Computed values

CoNiCu (Imm2) was studied in PET-OMat-S (machine-learned potential), where its average volume per atom equals 11.1 Å³/atom.
Within r²SCAN, WSiC2 (P63mc) (+3% biaxial strain in the (0001) plane) is found to have an average volume per atom of 12.1 Å³/atom.